First-principles data

Compound; Symmetry; System; Method; Remark; Result
N substituting for O, with F added, near the a-HfO₂/a-In₂O₃ interface; -; within non-crystalline In₂O₃, 0.6 Å from interface no. 1; HSE; "one site in one model; one charge is only metastable; the glass itself may hold the carrier; the defect moves or rebonds away from this site; includes a wider rearrangement of the stack; an unsure charge correction; its depth differs with its charge; this method missed its lab check"; thermodynamic transition level ε(+3/+2) relative to the valence band maximum of amorphous In₂O₃ 2.94 eV
AlN (aluminum nitride); -; defect pair of a Mg-on-Al substitution and a S-on-N substitution (Mg_Al–S_N), charge +1, spin 1/2, about Cs symmetry, nucleus: Al with 4 N at 1.87 to 1.90 Å, 4.63 Å from the atom with the most spin, mean of 2 alike; HSE; the isotropic part lacks core polarization; "smallest-magnitude principal component of A(²⁷Al) 0.62 MHz; principal ²⁷Al hyperfine coupling of second-largest magnitude -2.70 MHz; ²⁷Al principal hyperfine constant A_ii (largest in magnitude) -2.73 MHz"
clean Si(001)-2×1; -; band of the Ge-Si stretch of SiH3 bonded to Ge (one mode per cell) at the reacting site after the step SiH4(g) → SiH3* + H* (at neighbouring atoms of two dimers in one row (bare Ge and bare Ge)), 2.4 nm² cell; rev-vdW-DF2; the product may have lower forms; harmonic frequency ω 338 cm-1
GaP (gallium phosphide); -; defect pair of a Si-on-Ga substitution and a Zn-on-Ga substitution (Si_Ga–Zn_Ga), charge 0, Cs symmetry, local vibrational mode: the 2nd highest of 3; RPBE at r²SCAN's lattice; -; harmonic vibrational frequency (64-site supercell, single k-point) 454 cm-1
CH₃CH₂OH* on Rh(111) at an EtCp precoverage of 1.9 nm⁻²; -; simulation cell of 1.57 nm² in the surface plane; optB88-vdW//rev-vdW-DF2; the same calculation in rev-vdW-DF2 missed its lab check on clean surfaces; binding energy to the surface (negative if bound) -0.67 eV
c-indium oxide; -; defect pair of an O interstitial and an O interstitial (Oᵢ–Oᵢ), charge state -2, C1 symmetry; PBEsol at r²SCAN's lattice; -; "d(O–O) (shortest at the defect, 80-site supercell, one k-point) 1.488 Å; mean O–In distance (4 In neighbours) at the defect O nearest In, 80-site cell, 1 k-point 2.146 Å"
Co; P63/mmc; step along [-12-10] on the (10-10) surface, unreconstructed, terrace ending in a close pair of planes, one layer high, from the vicinal (40-41) surface with terraces 15.8 Å wide, lowest-energy edge termination in PBEsol, whose least coordinated atom is Co with 8 neighbours; r²SCAN+rVV10 on rescaled PBEsol geometries; such dipoles came out smaller than the few measured ones; dipole moment per step-edge period μ_step (positive for a work function decrease) -0.014 D
SiO₂ (silica); -; primary Si recoil, low-quartz structure, struck atom bound to 4 O, 0 K box of 180 atoms, launched with 35.7 eV of kinetic energy ca. 3° off the [11-20] direction and 56° off a direct hit on a bonded atom, Si lying 4.9 Å ahead at a lateral offset of 0.3 Å, one simulation; PBEsol on r²SCAN geometries; not checked against measurements; maximum potential energy along the trajectory relative to the perfect crystal 26.45 eV
Mg-doped InAlP₂ (P-4m2, 1.4×10²¹ cm⁻³, 12.5% of Al sites substituted); -; chemically ordered alloy, periodic neutral impurities, r2SCAN lattice of the undoped host, spin-orbit coupling neglected; HSE06 on r²SCAN geometries; not checked against measurements; "Γ→Z conduction valley energy at fraction 0.21 relative to the conduction band edge (undoped host) 0.135 eV; Δ energy of the conduction valley 0.21 of the way from Γ to Z above the CBM, doped vs. undoped 0.014 eV; height of the R conduction valley above the conduction band minimum, undoped host 0.323 eV; Δ(E_R − E_CBM) of the conduction valley at R on doping -0.027 eV"
monoclinic gallium oxide; -; defect pair of a C-on-O substitution and a Zn-on-Ga substitution (C_O–Zn_Ga), charge +3, on the O site with 3 Ga at 1.84 to 1.94 Å and the Ga site with 4 O at 1.84 to 1.87 Å, atom: O with 1 C at 1.29 Å and 1 Ga at 2.12 Å, 1.3 Å from the defect; PBEsol ΔSCF on r²SCAN geometries; such values missed their lab check; "O 1s XPS chemical shift vs. the equivalent site in the defect-free crystal 2.52 eV; O 1s core-level binding energy shift relative to the average over O sites in the perfect crystal 2.63 eV"
the aqueous cleavage of the B-N bond of B(NH2)(OH)-NHB(NH2)2 (a cluster model of boron nitride) by water (helped by H3PO4); -; 3 further explicit waters, etchant at 1 mol/L, associative path; PBE0-D3(BJ)/SMD//B3LYP-D4; "this method missed its lab check; the change with temperature is unreliable; probably overstates the barrier, as another protonated group would leave first"; "common logarithm of the transition-state theory (TST) rate per bond per second in 1 molar etchant at 80 °C 7.0; common logarithm of the transition-state theory (TST) rate per bond per second in 1 molar etchant at 160 °C 5.9"
As vacancy with added H near the Al₂O₃/In-terminated InAs(001) interface; -; InAs side, 2.0 Å from interface 1, i.e. the upper (001) face of InAs with cation termination meeting Al₂O₃; HSE; "one site in one model; a nearby site is lower; a lower state of another sort isn't counted; includes a wider rearrangement of the stack; the defect moves or rebonds away from this site; its depth differs with its charge; not checked against measurements"; H trapping energy relative to the H interstitial 7.0 Å into InAs (positive = bound), E_F = E_C of InAs 0.06 eV
Si-rich a-SiN:H with 13 at.% H (Si₅₂N₅₆H₁₆ model); -; reaction Si-Si + NH3 → Si-NH2 + H-Si of one molecule with one Si-Si bond, at a representative 2.36 Å Si–Si bond, attacked Si coordinated by 1 H, 2 N and 1 Si, leaving Si by 3 N and 1 Si at 104°, 107° and 116° to the bond; r²SCAN on r²SCAN+rVV10 geometries; "not checked against measurements; the glass is a bond-switching model"; initial-state energy (molecule next to the bond) referenced to the free gas and the bare glass 1.26 eV
aluminum substituting for zinc near the interface of amorphous Al₂O₃ on amorphous InGaZn₄O₇; -; 6.9 Å into the amorphous InGaZn4O7 from interface 2, at a site bonded to 4 O, Fermi level at the VBM of amorphous InGaZn4O7, against fcc Al and hcp Zn; HISS; "one site in one model; a hybrid's energy for a metal is a doubtful reference; not checked against measurements"; ΔE_f, charge state +1 -6.89 eV
reaction Ru(CH3)Cp(CO)2* → Ru(cyclo[CCHCHCHCH])(CH3)(CO)2* + H* on Ru(0001) precovered with 10.1 O per nm²; -; simulation cell of 1.59 nm² in the surface plane; rev-vdW-DF2; this method missed its lab check on clean surfaces' barriers; E_TS − E_IS, with the adsorbed reactant as initial state 1.32 eV
H_O in a-InNbO (In:Nb = 5:1); -; two H–In bonds (1.95 Å, 1.95 Å), first O neighbour of H at 2.54 Å, defect in the +1 charge state; r²SCAN; "a learned potential made the glass; this method's wavenumbers just missed their lab check"; "highest harmonic vibrational frequency of H 1304 cm-1; Bader charge of the hydrogen atom -0.43 e"